formula	symmetry	theory	result
Ba2Pd3Bi3	Immm	PET-OMat-S (machine-learned potential)	V/N 29.4 A^3/atom
Ge3Si6C5	R3m	rev-vdW-DF2	calculated band gap 0.00 eV